Calculated properties

Task: estimate the DFT (PBEsol) result for AgAl (R-3m) (+2.4% biaxial strain in the (0001) plane).
Answer: strain normal to the (0001) plane -1.499 %

Q: What does DFT (PBEsol) give for SiGe3 (P3m1) (+2% (0001) biaxial strain)?
A: The strain normal to the (0001) plane is -0.653 %.

Task: estimate the DFT (PBEsol) result for WMo2N3 (P63/mmc) (-1.6% (0001) biaxial strain).
Answer: strain normal to the (0001) plane 0.970 %

Task: estimate the DFT (r2SCAN) result for Be5Sc (P6/mmm) (-1% (0001) biaxial strain).
Answer: strain normal to the (0001) plane 0.361 %

Task: estimate the DFT (r2SCAN) result for Sc2CO (R-3m) (+0.8% (0001) biaxial strain).
Answer: strain normal to the (0001) plane -0.357 %

Q: What does PBE+D3(BJ) give for Bi4S3Te3 (R3m) (-0.5% (0001) biaxial strain)?
A: The strain normal to the (0001) plane is 0.565 %.

Q: What does rev-vdW-DF2 give for Sc2GeSb2Se7 (P-3m1) (-1.5% (0001) biaxial strain)?
A: The strain normal to the (0001) plane is 1.143 %.

Q: What does r2SCAN+D3(BJ) give for Sn2SSe3 (P-3m1) (+0.5% (0001) biaxial strain)?
A: The strain normal to the (0001) plane is -0.403 %.